Calculated properties

* H/Si(110) (H-capped everywhere but the reacting site), band of the Si-H stretch of SiH bonded to three Si (4 modes per cell) at the reacting site after the step SiCl4(g) → SiCl3* + Cl* (at two bonded surface atoms (bare Si and bare Si)), 1.3 nm² cell: GGA-PBEsol (remark: the product may have lower forms) intensity-weighted ⟨ν̃_harm⟩ 2118 cm-1
* monoclinic HfO2 in P21/c, Lu on Hf's site next to Sn on Hf's site, charge -1, atom: O with 1 Sn at 2.00 Å, 1 Hf at 2.08 Å and 1 Lu at 2.16 Å, 2.0 Å from the defect: HSE06 ΔSCF on r2SCAN geometries (remark: such values missed their lab check) O 1s core-level shift relative to the same site in the perfect crystal -0.41 eV, O 1s XPS chemical shift vs. the mean of all oxygen sites in the defect-free crystal -0.67 eV
* amorphous In-Ga-Zn oxide (In:Ga:Zn = 5:1:6), O atom (neighbours Zn at 1.85 Å (which has 3 O), Ga at 1.85 Å (4 O), Zn at 2.00 Å (4 O), Zn at 2.40 Å (4 O); 3.93 Å from the defect) at an O vacancy (charge +2; the missing O was bonded to 1 In and 3 Zn; nearest metals Zn at 2.2 Å, In at 2.3 Å, Zn at 2.3 Å, Zn at 2.9 Å and Zn at 3.7 Å), 1 eV broadening, energy scale calibrated to ZnO's measured peak: LAK with a full core hole on r2SCAN geometries (remark: not checked against measurements; a learned potential made the glass; includes a lasting rearrangement of the glass) O K-edge XAS peak cross-section (1st of 4 peaks) 1.03 Mb, maximum cross-section σ_max of O K-edge absorption peak 2 of 4 0.96 Mb, σ_abs at the 3rd of 4 O K-edge peaks 0.38 Mb, O K-edge absorption cross section at the 4th of 4 peaks 0.42 Mb
* free-standing (110)-cut membrane of rutile-structured SnO2 (P42/mnm) comprising 6 cationic layers, 2×1 cell, bare, doped with 2 Al for Sn and 1 O vacancy per 43 Å² cell, dopants in the second cation layer: r2SCAN on r2SCAN+rVV10 geometries (remark: not checked against measurements) solution energy (taking up corundum and giving off rutile SnO2) 1.160 eV per Al, vacuum-level step change ΔΔE_vac (doped minus undoped, dopant side minus opposite side) 0.05 eV
* dissociative electron attachment to gas-phase WCl5(NiPr2) yielding WCl4(NiPr2)⁻ + Cl: ωB97M-V//ωB97X-D3(BJ) (remark: not checked against measurements; far from the other functionals) E_th (thermochemical, 0 K) -1.21 eV
* amorphous oxide of Ga and Zn in the atomic ratio 2:1, Zn atom (with a share of the trapped electrons; neighbours O at 1.98, 2.02 and 2.09 Å; nearest metal Ga at 2.37 Å; 3.27 Å from the defect) at interstitial H (charge -1; as a hydroxyl; nearest metals Ga at 2.4 Å, Ga at 2.4 Å, Ga at 2.6 Å, Ga at 2.9 Å and Ga at 3.0 Å): r2SCAN ΔSCF (remark: not checked against measurements; a learned potential made the glass; metals trap two of the electrons; includes a lasting rearrangement of the glass; without the cell's charged background, about 0.2 eV higher per unit of positive charge) Zn 2p chemical shift in binding energy, referenced to the average of all Zn sites in the defect-free film -0.21 eV
* fluorinated (-111) surface of monoclinic ZrO2 with 18.0 F atoms per nm², top Zr atom (originally bonded to 6 F; already out on the surface, 6.4 Å from its lattice site) carrying 2 acac (the surface has 2 F fewer), in a rebuilt form of the surface, 1.33 nm² cell: r2SCAN+rVV10 (remark: the surface has many rebuilt forms, and lower ones may exist; the surface is metastable, as it has a lower form) atoms-in-molecules (AIM) Bader charge of Zr 2.77 e, total ligand charge by Bader partitioning -1.05 e, displacement of the Zr atom toward the vacuum -0.25 Å, shortest bond distance from the Zr atom to the surface 2.15 Å, number of remaining Zr–surface bonds 3
* Al(CH3)2* splitting into Al(CH3)* and CH3* on the (110) facet of D0₂₃-ZrAl3, Al-terminated: r2SCAN+rVV10//rev-vdW-DF2 (remark: this method puts whole depositions too far uphill) reaction energy E_rxn, non-interacting separate adsorbates -0.11 eV